Sr₂CuF₆ (space group #4)
functional: r²SCAN
ΔEf: -3.4 eV/atom

Ba2Sr(O2)3 (space group Immm)
functional: HSE
ΔEf: -1.9 eV/atom

AgFeSe₂ (space group #33)
functional: r²SCAN
ΔEf: -0.3 eV/atom

Ti₅B₄N₃ (space group #164)
functional: GGA-PBE
ΔEf: -1.4 eV/atom

hexagonal rubidium antimonide (space group #194)
functional: r2SCAN+rVV10
ΔEf: -0.5 eV/atom

Pt3Te2Se4 (space group C2/m)
functional: optB86b-vdW
ΔEf: -0.4 eV/atom

Li₅Tm₃Mg₂N₆ (space group #164)
functional: r²SCAN
ΔEf: -1.1 eV/atom

NdTeI (space group #166)
functional: GGA-PBE
ΔEf: -1.3 eV/atom

KMg4Sb3 (space group R-3m)
functional: GGA-PBE
ΔEf: -0.5 eV/atom

Zr2FeB3 (space group P63/mmc)
functional: r²SCAN
ΔEf: 0.0 eV/atom

Ba₃InO₄F (space group #215)
functional: r²SCAN
ΔEf: -2.7 eV/atom

Fe₂PdO₄ (space group #141)
functional: r2SCAN+U
ΔEf: -1.1 eV/atom